First-principles data

Ir3Ni4Pd (Pmm2) was studied in PET-OMat-S (machine-learned potential), where its cell volume per atom equals 12.9 Å^3/atom.